Q: What does ωB97M-V//r2SCAN+rVV10 with a CCSD(T) cluster correction give for the etch step (*O)2(*S)SiF + HF(g) + NH3(g) → (*O)(*S)SiF2 + *OH + NH3(g) (HF breaking the Si-O back bond, with NH3 as the proton's relay; S in place of one of the site's O neighbours) on α-cristobalite SiO₂(101) with 4.9 ≡Si-OH per nm² (one OH per surface Si bearing it) (in-plane supercell area: 1.63 nm2) (remark: not checked against measurements; a proton is already shared or passed in the adsorbed state)?
A: The pre-reaction coadsorption energy of both molecules, negative when bound is -1.43 eV.